Calculated properties

SrBa2B2S6 (C2/m)
functional: r²SCAN+rVV10
rms displacement at 298 K (B, a): 0.099 Å
rms displacement at 298 K (B, b): 0.106 Å
rms displacement at 298 K (B, c): 0.112 Å
rms displacement at 298 K (S, a): 0.118 Å
rms displacement at 298 K (S, b): 0.124 Å
rms displacement at 298 K (S, c): 0.149 Å

Cs4PaO11C3 (C2/c)
functional: r2SCAN
rms displacement at 298 K (Cs, a): 0.153 Å
rms displacement at 298 K (Cs, b): 0.165 Å
rms displacement at 298 K (Cs, c): 0.155 Å
rms displacement at 298 K (Pa, a): 0.120 Å
rms displacement at 298 K (Pa, b): 0.110 Å
rms displacement at 298 K (Pa, c): 0.111 Å

Pt3Ca2O8 (R-3m)
functional: r2SCAN
rms displacement at 298 K (Ca, c): 0.087 Å
rms displacement at 298 K (Ca, perpendicular to c): 0.077 Å
rms displacement at 298 K (Pt, c): 0.076 Å
rms displacement at 298 K (Pt, perpendicular to c): 0.055 Å
rms displacement at 298 K (O, c): 0.088 Å
rms displacement at 298 K (O, perpendicular to c): 0.076 Å

DyPS4 (I41/acd)
functional: r2SCAN
rms displacement at 298 K (Dy, c): 0.091 Å
rms displacement at 298 K (Dy, perpendicular to c): 0.101 Å
rms displacement at 298 K (P, c): 0.085 Å
rms displacement at 298 K (P, perpendicular to c): 0.095 Å
rms displacement at 298 K (S, c): 0.106 Å
rms displacement at 298 K (S, perpendicular to c): 0.112 Å

SrNH (Pnma)
functional: r2SCAN
rms displacement at 298 K (H, a): 0.168 Å
rms displacement at 298 K (H, b): 0.224 Å
rms displacement at 298 K (H, c): 0.147 Å

lithiowodginite (Ta3LiO8)
functional: r2SCAN
rms displacement at 298 K (O, a): 0.079 Å
rms displacement at 298 K (O, b): 0.079 Å
rms displacement at 298 K (O, c): 0.076 Å

Al4BaO7 (Pnma)
functional: r2SCAN
rms displacement at 298 K (O, a): 0.104 Å
rms displacement at 298 K (O, b): 0.093 Å
rms displacement at 298 K (O, c): 0.104 Å

WBi6O12 (R-3)
functional: r²SCAN+rVV10
rms displacement at 298 K (Bi, c): 0.085 Å
rms displacement at 298 K (Bi, perpendicular to c): 0.083 Å
rms displacement at 298 K (W, c): 0.063 Å
rms displacement at 298 K (W, perpendicular to c): 0.077 Å
rms displacement at 298 K (O, c): 0.101 Å
rms displacement at 298 K (O, perpendicular to c): 0.113 Å

VNiK2S4 (Fddd)
functional: r²SCAN+rVV10
rms displacement at 298 K (K, a): 0.154 Å
rms displacement at 298 K (K, b): 0.152 Å
rms displacement at 298 K (K, c): 0.161 Å
rms displacement at 298 K (Ni, a): 0.095 Å
rms displacement at 298 K (Ni, b): 0.131 Å
rms displacement at 298 K (Ni, c): 0.144 Å

MoI3 (P63/mcm)
functional: r²SCAN+U+rVV10
rms displacement at 298 K (Mo, c): 0.139 Å
rms displacement at 298 K (Mo, perpendicular to c): 0.134 Å
rms displacement at 298 K (I, c): 0.158 Å
rms displacement at 298 K (I, perpendicular to c): 0.157 Å

Ti3Na2Cl8 (C2/m)
functional: r²SCAN+U
rms displacement at 298 K (Cl, a): 0.135 Å
rms displacement at 298 K (Cl, b): 0.137 Å
rms displacement at 298 K (Cl, c): 0.136 Å

TaCu3Te2S2 (Cmm2)
functional: r2SCAN
rms displacement at 298 K (Te, a): 0.088 Å
rms displacement at 298 K (Te, b): 0.108 Å
rms displacement at 298 K (Te, c): 0.103 Å
rms displacement at 298 K (S, a): 0.104 Å
rms displacement at 298 K (S, b): 0.095 Å
rms displacement at 298 K (S, c): 0.101 Å